We ran LDA (VWN) on InRh3CaGe (space group P-6m2) and found that its density of states within about 0.2 eV of the Fermi energy is 0.542 states/eV per atom. When ordered Sn0.5Ge0.25Si0.25 (space group Fmm2) ((100) in-plane biaxial strain of -1.5%, no out-of-plane cell relaxation) is calculated with DFT-PBEsol, the density of states within about 0.2 eV of the Fermi energy is 0.115 states/eV per atom, the strain energy per atom is 4.675 meV atom⁻¹ and the mean biaxial stress (tension positive) is -1.746 GPa. When Rh2IrV3 (space group C2/m) is calculated with rVV10, the density of states within about 0.2 eV of the Fermi energy is 1.099 states/eV per atom. When In2N (space group P63mc) (on the lattice of Sc2N) is calculated with HSE12, the density of states within about 0.2 eV of the Fermi energy is 0.182 states/eV per atom. When LaFeMnSi2 (space group I-4m2) is calculated with DFT-r2SCAN (remark: doubtful), the density of states within about 0.2 eV of the Fermi energy is 0.498 states/eV per atom, the spin polarization near EF is 34.31 % and the maximum local spin moment is 3.555 μ_B. We ran rVV10 on PtTe (space group R-3m) (-2.4% uniaxial strain parallel to [1-100]) and found that its density of states within about 0.2 eV of the Fermi energy is 0.515 states/eV per atom, its ⟨vF⟩ is 7.286 10⁵ m/s, its strain energy per atom is 3.542 meV atom⁻¹ and its applied uniaxial stress (σ > 0 for tension) is -1.887 GPa. When Mn8Co (space group I4/mmm) is calculated with DFT-PBEsol (remark: not the ground state; doubtful), the density of states within about 0.2 eV of the Fermi energy is 1.570 states/eV per atom, the VRH shear modulus G is 139.8 GPa, the VRH-averaged elastic modulus E is 364.7 GPa, the C11 is 530.3 GPa, the C12 is 146.7 GPa and the C13 is 253.1 GPa. We ran SCAN on Mo3Ti3Si4 (space group Amm2) and found that its density of states within about 0.2 eV of the Fermi energy is 0.664 states/eV per atom. When YSi2 (space group C2/m) is calculated with DFT-PBEsol, the density of states within about 0.2 eV of the Fermi energy is 0.343 states/eV per atom, the isotropically averaged Drude plasma energy is 4.491 eV and the direction-averaged ρλ is 17.74 10⁻¹⁶ Ω m². We ran DFT-PBEsol on ZnIr2Hf (space group P4/mmm) and found that its density of states within about 0.2 eV of the Fermi energy is 0.196 states/eV per atom, its ⟨vF⟩ is 5.970 10⁵ m/s, its VRH shear modulus G is 91.22 GPa, its VRH-averaged elastic modulus E is 242.1 GPa, its C11 is 320.0 GPa and its C12 is 169.2 GPa. When SnHf2 (space group P63/mmc) is calculated with DFT-HSE06 (remark: doubtful), the density of states within about 0.2 eV of the Fermi energy is 0.307 states/eV per atom. We ran optB88-vdW on Cu4CaAs2 (space group R-3m) and found that its density of states within about 0.2 eV of the Fermi energy is 0.202 states/eV per atom. We ran r²SCAN+D3(BJ)-ATM on AgVSi2 (space group P4/mmm) and found that its density of states within about 0.2 eV of the Fermi energy is 0.446 states/eV per atom, its isotropically averaged Drude plasma energy is 3.569 eV, its ab-plane unscreened plasma frequency is 3.916 eV, its c-axis unscreened plasma energy is 2.748 eV, its direction-averaged ρλ is 18.30 10⁻¹⁶ Ω m² and its in-plane ρλ product is 14.91 10⁻¹⁶ Ω m². When Zr2Hf2P (space group P-3m1) is calculated with rMS-RPBEl, the density of states within about 0.2 eV of the Fermi energy is 0.878 states/eV per atom. We ran SG4 on InLa3Mg2 (space group Cmmm) (remark: doubtful: the average over energy may be far from the value at the Fermi level itself, and can even change the other way) and found that its density of states within about 0.2 eV of the Fermi energy is 1.070 states/eV per atom. We ran DFT (LDA) on Al3Pd (space group P21/m) and found that its density of states within about 0.2 eV of the Fermi energy is 0.293 states/eV per atom. We ran rev-vdW-DF2 on 1T-palladium diselenide (under an applied pressure of 15 GPa) and found that its density of states within about 0.2 eV of the Fermi energy is 0.419 states/eV per atom and its ⟨vF⟩ is 6.214 10⁵ m/s. When HgGeS (space group P3m1) is calculated with DFT-PBEsol, the density of states within about 0.2 eV of the Fermi energy is 0.197 states/eV per atom, the ⟨vF⟩ is 6.840 10⁵ m/s, the VRH shear modulus G is 6.41 GPa, the VRH-averaged elastic modulus E is 17.61 GPa, the C11 is 44.88 GPa and the C12 is 12.09 GPa. We ran DFT-r2SCAN on Nb2WSi2 (space group P4/mbm) and found that its density of states within about 0.2 eV of the Fermi energy is 0.522 states/eV per atom. When GaAu2AgBa (space group I-4m2) is calculated with DFT-PBEsol, the density of states within about 0.2 eV of the Fermi energy is 0.394 states/eV per atom, the VRH shear modulus G is 12.22 GPa, the VRH-averaged elastic modulus E is 34.66 GPa, the C11 is 81.11 GPa, the C12 is 58.58 GPa and the C13 is 69.00 GPa. We ran DFT-HSE06 on LiMoTiZr (space group F-43m) and found that its density of states within about 0.2 eV of the Fermi energy is 0.564 states/eV per atom and its ⟨vF⟩ is 4.339 10⁵ m/s. When VPd2Ni (space group P4/mmm) (on the lattice of VPd2Au) is calculated with r²SCAN+rVV10, the density of states within about 0.2 eV of the Fermi energy is 1.046 states/eV per atom, the ⟨vF⟩ is 2.784 10⁵ m/s, the spin polarization near EF is -24.57 % and the maximum local spin moment is 1.761 μ_B. When GaIr3Sc2 (space group R-3m) (constrained to the Y2Ir3Ga lattice) is calculated with HISS, the density of states within about 0.2 eV of the Fermi energy is 0.500 states/eV per atom. When Pd3PtW2 (space group Pmm2) (constrained to the Nb2PtPd3 lattice) is calculated with DFT-PBEsol, the density of states within about 0.2 eV of the Fermi energy is 0.584 states/eV per atom, the isotropically averaged Drude plasma energy is 5.093 eV and the direction-averaged ρλ is 10.35 10⁻¹⁶ Ω m². We ran optB88-vdW on In2PdLaSi (space group Imm2) and found that its density of states within about 0.2 eV of the Fermi energy is 0.266 states/eV per atom. We ran DFT-HSE06 on NiRh2ScB (space group P4/mmm) and found that its density of states within about 0.2 eV of the Fermi energy is 0.038 states/eV per atom. When VTi5 (space group P-62m) is calculated with DFT-PBEsol, the density of states within about 0.2 eV of the Fermi energy is 1.506 states/eV per atom. When Cu2GeSTe2 (space group Imm2) is calculated with WC, the density of states within about 0.2 eV of the Fermi energy is 0.282 states/eV per atom. When NbRuMo4 (space group Cmm2) is calculated with optB88-vdW, the density of states within about 0.2 eV of the Fermi energy is 0.992 states/eV per atom, the spin polarization near EF is -5.12 % and the maximum local spin moment is 0.383 μ_B. When Ru3LuB (space group Pm-3m) is calculated with rev-vdW-DF2, the density of states within about 0.2 eV of the Fermi energy is 1.396 states/eV per atom. When Sn3PdY2 (space group Cm) is calculated with vdW-DF3-opt1, the density of states within about 0.2 eV of the Fermi energy is 0.612 states/eV per atom. We ran DFT-HSE06 on Pt3Ba (space group R-3m) (-4.5% uniaxial strain parallel to [11-20]) and found that its density of states within about 0.2 eV of the Fermi energy is 0.347 states/eV per atom, its ⟨vF⟩ is 7.439 10⁵ m/s, its strain energy per atom is 43.98 meV atom⁻¹ and its applied uniaxial stress (σ > 0 for tension) is -12.47 GPa.